According to PBE, a neutral O interstitial in Pt (space group Fm-3m) (27-atom cell) has a density of states N(E) averaged over approximately EF ± 0.4 eV of 1.341 states/eV per atom.
According to PBEsol, a neutral Si monovacancy (V_Si) (4-fold site) in IrLaSi3 (space group I4mm) (25-atom cell) has a density of states N(E) averaged over approximately EF ± 0.4 eV of 0.361 states/eV per atom.